Calculated properties

(010)-oriented cotunnite-type calcium fluoride surface, d_slab = 5.5 Å
functional: DFT-PBEsol
remark: doubtful: it includes the strain energy of another functional's geometry
surface energy: 0.68 J/m^2
experimental value: CaF2 (fluorite, Fm-3m): surface energy 0.45 J/m² (controlled cleavage)

WMoTe4 (tungsten molybdenum telluride) (Cm), 2D form, 1 monolayer
functional: BLYP
E_vac − E_CBM: 3.45 eV